According to r2SCAN+rVV10, polar orthorhombic (Pca21) Hf₀.₅Zr₀.₅O₂ with Y on 9.38% of the cation sites and V on 9.38% of the cation sites (σ = 0, Hf₁₃Zr₁₃Y₃V₃O₆₄ SQS (one configuration), monodomain, direction 1 = longest axis, direction 3 = +P defined from the fluorite structure) (remark: the polar phase is strongly distorted) has a clamped-ion elastic constant C33 of 436 GPa.